| Formula | Space group | Functional | d_min(Ta–first shell) [Å] | Longest Ta bond length in the first coordination shell [Å] |
|---|---|---|---|---|
| TaAs2 | C2/m | r²SCAN | 2.664 | 3.420 |
| TaW3Si8 | C2/m | r²SCAN | 2.630 | 2.649 |
| Ta5Ag3 | C2/m | r²SCAN | 2.638 | 3.432 |
| Zr2Ta2C3 | C2/m | r²SCAN | 2.157 | 2.204 |